When TiO2:Ca,Ta (rutile, 1 Ca_Ti + 2 Ta_Ti in 16 f.u.) (most stable configuration found, fully relaxed cell, P1 symmetry, parent rutile axes a ≤ b, monodomain response at 0 K and fixed strain) is calculated with LDA (remark: the same calculation in r2SCAN+rVV10 missed its lab check; the rutile cell can't hold a distortion that may lower it; functionals disagree on how polar it is; the cell is polar, so this may be a frozen ferroelectric's response; undoped rutile TiO2 comes out much too soft), the smallest eigenvalue of the static dielectric tensor is 129, the second-largest eigenvalue of the total (electronic + ionic) dielectric tensor is 246 and the largest principal static dielectric constant is 449.